{"compound": "tetragonal LiAuGa2Te4", "space_group": "I-42m, No. 121", "method": "r²SCAN+rVV10", "formation energy from the elements [eV/atom]": -0.45}
{"compound": "hexagonal terbium monoantimonide", "space_group": "P6_3/mmc, No. 194", "system": "no spin", "method": "r²SCAN+rVV10", "formation energy from the elements [eV/atom]": -1.36}